Rh2O3 [Pbcn], P substituting for O (site 1 of 2), 1 in 24 | r²SCAN | substitution energy E_sub: 2.5 eV
cubic intermetallic MgScAu2(110) slab [Fm-3m], 11.7 Å film | r²SCAN | computed band-gap energy: 0.0 eV
FeRh2Pt9 [P4/mmm], Ru substituting for Fe, 1 in 4 | r²SCAN | DOS near E_F (about ±0.4 eV): 1.184 states/eV per atom | near-E_F spin polarization: -4.67 % | maximum atom-resolved spin moment: 3.585 Bohr magnetons
tetragonal intermetallic TiNi3Al4 [I4/mmm] | HSEsol | computed band-gap energy: 0.0 eV
hexagonal yttrium copper phosphide YCuP [P63/mmc], neutral antisite Cu on the P sublattice, 24-atom cell, from the pure elements | GGA-PBEsol | formation energy: 3.5 eV
Sr2Ag2In [C2/c] | r²SCAN | shortest interatomic distance: 2.846 Å
orthorhombic intermetallic NbTa4Mo4 [Imm2] | SevenNet-l3i5 (machine-learned potential) | polycrystalline shear wave velocity: 1.795 km/s | θ_D from the mean sound velocity: 235.0 K
monoclinic Bi3AsS3(010) slab [P21/m], 10.3 Å film | LDA | valence band maximum below the vacuum level: 4.9 eV
trigonal zirconium titanium tin selenide ZrTiSnSe6 [P3m1], In atom occupying a Sn lattice site, 1 in 4 | r2SCAN+D3(BJ) | a-axis lattice constant: 3.724 Å | c-axis lattice parameter: 18.30 Å | average of the 6 shortest interatomic distances from the doping site: 2.714 Å | ΔV/V (per-atom volumes): -0.689 %
orthorhombic rubidium palladium copper fluoride RbPdCuF5 [Imma], neutral antisite Pd on the Cu sublattice, 32-atom cell, from the pure elements | GGA-PBEsol | formation energy: 1.4 eV
tetragonal tantalum manganese germanide TaMn2Ge [P4/mmm], Hf atom occupying a Ta lattice site, 1 in 8 | GGA-PBEsol (remark: doubtful: the average over energy may be far from the value at the Fermi level itself, and can even change the other way) | near-E_F spin polarization: -51.18 %
tetragonal intermetallic Au5CuBi [P4/mmm], Ag atom occupying a Bi lattice site, 1 in 4 | HSE | DOS near E_F (about ±0.4 eV): 0.281 states/eV per atom
triclinic copper platinum fluoride CuPtF6 [P-1] | r²SCAN | computed largest gap near E_F: 1.053 eV | computed energy separation between the highest filled and lowest empty states: 0.857 eV
Hf6CO2 [P-31m] | HSE | DOS near E_F (about ±0.4 eV): 0.506 states/eV per atom | G_Hill: 76.15 GPa | VRH-averaged elastic modulus E: 200.0 GPa | elastic modulus C11: 304.2 GPa | elastic modulus C12: 117.7 GPa | elastic modulus C13: 111.4 GPa
trigonal intermetallic CaScCu2Ga2(11-20) slab [P-3m1], 4.3 Å film | GGA-PBEsol | surface energy γ: 1.4 J/m²
cubic palladium thallium hydride Pd3TlH [Pm-3m], Ge atom occupying a Tl lattice site, 1 in 7 | r²SCAN (remark: doubtful: the average over energy may be far from the value at the Fermi level itself, and can even change the other way) | DOS near E_F (about ±0.4 eV): 0.135 states/eV per atom
B8 aluminum phosphide, C atom occupying a P lattice site, 1 in 18 | r²SCAN | substitution energy E_sub: 2.1 eV
tetragonal cesium rubidium tin bromide CsRbSn4Br10 [I422] | HSE | formation energy: -1.2 eV/atom
rhombohedral aluminum tin sulfide AlSnS2(11-20) slab [R-3m], 8.6 Å film | SCAN+rVV10 (remark: doubtful: it includes the strain energy of another functional's geometry) | surface energy γ: 0.6 J/m²
antifluorite lithium oxide, Al atom occupying a Li lattice site, 1 in 32 | HSE (remark: doubtful: it includes the strain energy of another functional's geometry) | substitution energy E_sub: 5.7 eV
intermetallic SrLaAgIn, film, in (110) orientation,, about 8 Å thick, with Al for the outermost In | HISS+SOC | DOS near E_F (about ±0.2 eV): 0.612 states/eV per atom
orthorhombic magnesium zinc oxide MgZn2O3 [C2221] | GGA-PBEsol | V/N: 12 Å^3/atom
tetragonal intermetallic Ta3Pt4(110) slab [I4/mmm], 11.9 Å film | optPBE-vdW | workfunction: 5.0 eV
orthorhombic niobium tungsten vanadium sulfide Nb2WVS8 [Pmm2], neutral Nb vacancy (site 2 of 2), 24-atom cell | HSE06+D3(BJ) (remark: doubtful: the cells may be in different spin or electronic states, so their differences needn't come from the stated change) | DOS near E_F (about ±0.4 eV): 0.159 states/eV per atom | total magnetic moment per cell: 2.709 Bohr magnetons